DFT results

When interstitial Fe in GaAl7O12 (R-3) is calculated with r2SCAN, against HSE06's band edges, the position of the defect's donor level below E$_{CBM}$ is 1.05 eV, the acceptor level above the VBM is 6.35 eV and the distance of the deepest charge transition level from the closer band edge is 2.57 eV.

We ran r2SCAN+U on Cd$_{2}$FeO$_{6}$Sb (#146) and found that its G is 51 GPa and its elastic modulus (E) is 139 GPa.